{"formula": "Ag2ZnGeSe4", "sg": "I-4", "xc": "DFT-LDA", "formation enthalpy [eV atom⁻¹]": -0.3}